At the PET-OMat-S (machine-learned potential) level, hexagonal SrAgSi (P6$_3$/mmc) shows a VRH shear modulus G of 21.22 GPa, a Hill-averaged Young's modulus of 55.34 GPa, an elastic stiffness constant C$_{11}$ of 86.81 GPa, an elastic stiffness constant C$_{12}$ of 51.50 GPa, an elastic stiffness constant C$_{13}$ of 25.70 GPa and an elastic stiffness constant C$_{33}$ of 60.91 GPa.
At the PET-MAD-S 1.6 (machine-learned potential) level, BeMg2ZnSeTe3 (Amm2) shows a VRH shear modulus G of 20.86 GPa, a Hill-averaged Young's modulus of 54.21 GPa, a Poisson's ratio (Voigt–Reuss–Hill average) of 0.299, a polycrystalline longitudinal sound velocity of 4.080 km s⁻¹, a polycrystalline shear wave velocity of 2.184 km s⁻¹ and a Debye temperature derived from elastic moduli of 239.8 K.